First-principles data

r²SCAN+rVV10 predicts that CsRuO3F3 (R3) has a calculated smallest direct gap of 2.16 eV.

r²SCAN predicts that RbBF4 (I4_1/amd, no. 141) has a calculated smallest direct gap of 8.83 eV.

HSE predicts that AgF3 (R-3c, no. 167) has a calculated smallest direct gap of 2.39 eV.

GGA-PBEsol predicts that YHfSbO6 (P-1) has a calculated smallest direct gap of 3.41 eV.